| compound | theory | remark | result |
|---|---|---|---|
| AlPt gate electrode on a-HfO2 | r2SCAN | a learned potential made the glass | vacuum work function of the separated metal slab 4.385 eV; rigid work of separation 2.060 J m⁻² |
| largely disordered Cu3Hf on amorphous ZrO2 with 4.5 O/nm² between them | r2SCAN | a learned potential made the glass | vacuum work function of the separated metal slab 4.585 eV |